a 5-atom Co cluster on bare monoclinic WO3(001) (lowest heaped or upright form) was studied in r²SCAN+rVV10, where its shortest Co-Co distance within the cluster equals 2.21 Å, its shortest distance to a surface O atom equals 1.82 Å, its net Bader charge on the cluster equals 2.10 e, its net Hirshfeld spin moment on the cluster equals 9.7 μB and its adhesion energy against the free cluster frozen in this shape (positive if bound) equals 7.56 eV. a 6-atom Co cluster on α-cristobalite SiO2(101) with 2.4 OSiMe3 and 2.4 OH per nm² (lowest flat-lying form) was studied in r²SCAN+rVV10 (remark: may include a change of the surface itself; a lower flat form between the capping groups may have been missed; the flat form may be barely stable, or a saddle; the flat form isn't level), where its shortest Co-Co distance within the cluster equals 2.26 Å, its shortest distance to a surface H atom equals 1.88 Å, its net Bader charge on the cluster equals 0.06 e, its net Hirshfeld spin moment on the cluster equals 13.9 μB and its adhesion energy against the free cluster frozen in this shape (positive if bound) equals 0.53 eV.